Simulation summary

[DFT-r2SCAN] cubic In₂O₃ (space group Ia-3) in which Re replaces 3.12% of the In atoms (9.5×10²⁰ cm⁻³), periodic supercell, dopant charge state q = 0, site next to 6 O, undoped r2SCAN cell parameters, site point group -3, SOC not included (remark: not checked against measurements): mean position of the minority-spin Re d resonance in the conduction band with respect to the valence band top = 3.88 eV, bottom of the minority-spin rhenium d level in the conduction band above the valence band edge = 3.66 eV, top of the minority-spin Re d-derived conduction-band states, measured from the valence band maximum = 4.21 eV, electron occupancy of the spin-down (minority) Re d level in the conduction band = 0.0 %, percentage of the minority-spin Re d level in the conduction band residing on the Re atom = 60 %
[RPBE//rev-vdW-DF2] elementary step *PtI → *Pt + *I on Pt(111) (remark: this method puts whole depositions too far uphill): energy of reaction with all species adsorbed separately = 0.24 eV
[transition-state theory on r²SCAN+rVV10] clean (111) surface of Rh, reaction Et* → CH2=CH2* + H* (ligand's decomposition on a metal; following C2H6 → Et* + H), 0.99 nm² surface cell (remark: r2SCAN+rVV10's magnetism here may be an artefact): log10 k (k in s⁻¹) at 100 °C = 9.0, log10 k (k in s⁻¹) at 200 °C = 9.8, log10 k (k in s⁻¹) at 300 °C = 10.3, log10 k (k in s⁻¹) at 400 °C = 10.7
[DFT-r2SCAN] W [Im-3m], ordered alloy with antimony at a site fraction x = 1/16 on the tungsten sublattice, W₁₅Sb cell in Pm-3m, no net charge, uniaxial-stress tension in [100], other stress components zero: length of the most stretched W–W bond at 12.5% tensile strain = 3.690 Å, length of the most stretched W–W bond at 15% tensile strain = 3.784 Å, length of the most stretched W–W bond at 17.5% tensile strain = 3.864 Å
[r²SCAN+rVV10] p(2×2)-O on Ir(111) at a quarter monolayer in fcc hollows, band of the rock of CH3 bonded to C (mixed with the C-C stretch of CH3 bonded to C; one mode per cell) at the reacting site after the step Ru(EtCp)2 → C14H17Ru* + H* (Ru(EtCp)2 dissociates at a C-H bond of an ethyl's CH3), cell area 1.0 nm² (remark: not checked against measurements; the product may have lower forms): I_IR per cell (E ⊥ surface) = 0.1 km/mol
[DFT-r2SCAN] single-layer MoS₂ in which S has been replaced by F at a density of 2.9 per square nanometre, recoil ejection of MoF from the surface, outward-normal kick to the whole MoF group incl. shared ligands, 5 Mo-S and 1 F-Mo bonds to the surface, Mo 1.53 Å below the highest atom, 1.40 nm² cell, 0 K: average net atomic charge (Bader) per S atom bonded to it before the recoil is applied = -0.56 e
[r²SCAN+rVV10 with PBEsol's Born charges and ε∞] Ba-substituted perovskite SrTiO₃ (4 Ba on Sr sites per 8 formula units), one quasi-random cell, (111) film clamped to the lattice of SrRuO3, space group Cc, pseudocubic axes a ≤ b ≤ c, single domain at 0 K and fixed strain (remark: this method missed its lab check; functionals disagree over twofold along one direction; for one orientation of the dopants; the cell is polar, so this may be a frozen ferroelectric's response; omits the quantum motion that keeps real SrTiO3 non-polar): orientationally averaged static dielectric constant = 126, static dielectric constant perpendicular to the film = 87.7, static relative permittivity along the a axis = 127, total (electronic + ionic) dielectric constant along b = 127, total (ionic + electronic) dielectric constant in the c direction = 124
[DFT-r2SCAN] zinc-blende InP [F-43m], N on P's site next to a vacancy of P, in its lowest form at each charge: min eig(P_ij), elastic dipole tensor, q = +1, E_F − E_VBM = 0 (positive for expansion) = -19.0 eV, intermediate principal double-force moment of the defect (elastic dipole, positive = expansive), charge +1, Fermi level at the top of the valence band = -13.3 eV, maximum eigenvalue of the elastic dipole tensor P_ij for q = +1 and E_F = E_VBM (positive = expansive) = -9.0 eV
[r²SCAN on HSE06 geometries] monoclinic HfO₂, pair made of S incorporated on the O sublattice and Y incorporated on the Hf sublattice, charge 0, spin 1/2, on the O site with 3 Hf at a mean 2.08 Å, about C1 symmetry, nucleus: O with 3 Hf at 2.11 to 2.24 Å and 1 Y at 2.32 Å, 2.92 Å from the atom with the most spin (remark: this charge is never the stable one): nuclear quadrupole coupling constant of ¹⁷O = 0.51 MHz, site spin magnetisation (Voronoi-cell integration) = 0.041 electrons
[ωB97X-D3(BJ)] the reactant complex of the gas-phase oxidative addition RhCl3 + Cl2 → RhCl5, singlet: scissile Cl–Cl bond distance = 1.98 Å, MBO(Cl–Cl), bond broken by the reaction = 1.08, Rh–Cl bond length (shorter bond formed by the reaction) = 2.46 Å, MBO of the shorter Rh–Cl bond formed by the reaction = 0.38, Rh–Cl distance for the longer bond formed in the reaction = 3.56 Å, Rh–Cl bond order (Mayer) for the longer of the bonds formed in the reaction = 0.03
[TASK on r²SCAN geometries] GaSb (F-43m) at a substitutional Sn doping level of 5.5×10²⁰ cm⁻³ (Ga-site dopant fraction x = 3.12%), neutral dopants in a periodic supercell, lattice constants fixed at the undoped r2SCAN+rVV10 values, without SOC (remark: the same calculation in HSE06 missed its lab check): calculated bandgap shift upon doping, measured between the host-like band edges = -0.015 eV
[rev-vdW-DF2//r²SCAN+rVV10] Ge(111), with one H on each top Ge atom, after replacing 7.2 H per nm² by Cl, reaction H(surface) + 1/2 Cl2(g) → Cl(surface) + 1/2 H2(g), 1.25 nm² cell (remark: r2SCAN+rVV10 missed its lab check on metals): mean ΔE_rxn from zero up to this coverage = -1.51 eV
[harmonic transition-state theory on optB88-vdW//rev-vdW-DF2] CH₃CH(CH₃)OH(ads) → CH₃CH(CH₃)O(ads) + H(ads) on Mo(110) at a C₆H₆ precoverage of 1.7 nm⁻², surface cell area 1.75 nm² (remark: the same calculation in rev-vdW-DF2 missed its lab check on clean surfaces' barriers; may be too fast, as any rise to the separated fragments isn't counted): decadic logarithm of the forward rate coefficient in s⁻¹ at 200 °C = 12.5, decadic logarithm of the forward rate coefficient in s⁻¹ at 300 °C = 12.6, decadic logarithm of the forward rate coefficient in s⁻¹ at 400 °C = 12.6
[DFT (LDA)] RP-type layered perovskite Ba₄Ti₃O₁₀, (001) film at +2% biaxial strain, space group Fmm2, the ideal Ruddlesden-Popper cell's axes a ≤ b, single domain at 0 K and fixed strain (remark: the same calculation in r2SCAN+rVV10 missed its lab check; the cell is polar, so this may be a frozen ferroelectric's response): smallest principal component of the static permittivity tensor = 28.6, intermediate principal static dielectric constant = 30.9, highest principal value of the static permittivity tensor = 49.4
[transition-state theory on r²SCAN+rVV10] hydrogenated amorphous silicon carbide (a-SiC:H, 42 at.% H, Si₄₀C₄₄H₆₀ cell), reaction Si-Si + H2S → Si-SH + H-Si of one molecule with one Si-Si bond, one representative reaction site, Si(a)–Si(b) = 2.31 Å, attacked Si(a) bonded to 1 H, 2 C, 1 Si, leaving Si(b) bonded to 2 C, 2 Si, ∠Si(a)–Si(b)–X = 103°, 113°, 114° (remark: not checked against measurements; the glass is a bond-switching model; other bonds change too; no tunnelling or back reaction): common logarithm of the preexponential factor A in s⁻¹ (T = 900 °C, zero-point contribution included) = 13.2
[transition-state theory on RPBE with r²SCAN+rVV10's prefactor] Hf adatom on Ag(100) (remark: the same calculation in r2SCAN+rVV10 missed its lab check on barriers; the prefactor is assumed, and may be tenfold off; only a scale, as the barrier is under 3 kT): site-exchange rate per path with a top-layer atom, 400 °C = 1.6e+11 s⁻¹